r2SCAN run on AlSiF7 (space group Imma) finished: crystallographic density Dx = 2.96 g cm⁻³, formation energy ΔEcp relative to the most competing phases = 65 meV atom⁻¹, atomisation energy per atom = 5.13 eV per atom
r²SCAN+D4 run on HfTe (hafnium telluride) (space group P6̄m2, #187) finished: E_form = -0.8 eV per atom
PBEsol run on TaC (tantalum carbide) (space group P6₃/mmc, #194) finished: ρ(300 K) = 22 micro-ohm cm; vs measured: TaC (NaCl type, Fm-3m): resistivity = 30 μΩ cm
r2SCAN run on Ba₃SnN (barium tin nitride) (space group Pm3̄m, #221) (remark: the magnetic order is undecided) finished: net spin moment = 0.0 μ_B/atom
r2SCAN run on NaTeO₂F (space group Pnma, #62) finished: crystallographic density Dx = 4.53 g cm⁻³, formation energy ΔEcp relative to the most competing phases = 112 meV atom⁻¹, atomisation energy per atom = 3.68 eV per atom
r2SCAN run on SrGa₂ThO₆ (strontium gallium thorium oxide) (space group R3, #146) finished: net spin moment = 0.0 μ_B/atom
r²SCAN, from the Fermi surface run on intermetallic TiV₂Re (space group Fm3̄m, #225) finished: average plasma frequency = 6.20 eV
r2SCAN run on NaPdP (sodium palladium phosphide) (space group P4/mmm, #123) finished: E_form = -0.4 eV per atom
PBEsol run on SiB₄P₃ (space group P4̄3m, #215) finished: logarithmically averaged phonon energy ħω_log = 50.0 meV, London magnetic penetration depth of the defect-free crystal = 50 nm, intrinsic coherence length ξ0 = 138 nm, superconducting gap variation over the Fermi surface = 21 %, λ × mean-squared phonon energy = 2106 meV²
r²SCAN+rVV10 run on CsHgCl3 (space group I4/mcm) finished: crystallographic density Dx = 4.85 g cm⁻³, formation energy ΔEcp relative to the most competing phases = -8 meV atom⁻¹, atomisation energy per atom = 2.59 eV per atom
r2SCAN run on Na₂Zr₅Se₈ (sodium zirconium selenide) (space group C2/m, #12) finished: second-largest principal plasma energy ħω_p as a fraction of the largest = 0.97, avg. imaginary dielectric constant from band-to-band transitions (800–2500 nm) = 19.4, ⟨σ_abs⟩/V over the 700–1350 nm band for a small sphere in H₂O = 18.4 μm² per μm³, ⟨σ_abs⟩/V over the 400–700 nm band for a small sphere in H₂O = 19.5 μm² per μm³
r2SCAN run on TaRuGe (tantalum ruthenium germanide) (space group Pnma, #62) finished: crystallographic density Dx = 12.82 g cm⁻³, formation energy ΔEcp relative to the most competing phases = 48 meV atom⁻¹, atomisation energy per atom = 6.42 eV per atom, electronic DOS g(EF) = 0.67 per eV per atom
PBEsol run on Y2CuSi3 (space group P-6m2) finished: intrinsic (phonon-limited) resistivity along the easy transport direction at 300 K = 16.18 micro-ohm cm, maximum-to-minimum directional resistivity ratio = 4.04, resistivity due to phonon scattering at 77 K, calculated with Ziman's formula = 2.68 micro-ohm cm, phonon-limited temperature coefficient of resistivity α (300 K) = 0.39 % per K, Drude scattering time τ at 300 K = 11.0 fs, Drude plasma frequency ωp from PBEsol = 4.54 eV
PBEsol, at 300 K with vibrations run on CaPd₂As₂ (calcium palladium arsenide) (space group I4/mmm, #139) finished: vibrationally corrected PBEsol equilibrium volume at 300 K = 18.85 Å3/atom
r²SCAN+rVV10 run on Th₃Bi₂Te (thorium bismuth telluride) (space group P4/mmm, #123) finished: crystallographic density Dx = 11.59 g cm⁻³, atomisation energy per atom = 5.37 eV per atom, electronic DOS g(EF) = 0.45 per eV per atom
r2SCAN run on intermetallic Zr₆OsIn₂ (space group P6̄2m, #189) finished: calculated band gap Eg = 0.0 eV